Task: estimate the r²SCAN result for V₃Al₂N (space group P4₁32, no. 213).
Answer: EFG V_zz (V) 4.80 ×10²¹ V/m², η of the EFG at V 0.27, V quadrupolar coupling constant C_Q (absolute value) 6.03 MHz, highest nuclear quadrupole resonance frequency of vanadium 1.28 MHz, EFG V_zz (Al) -0.72 ×10²¹ V/m² and η of the EFG at Al 0.00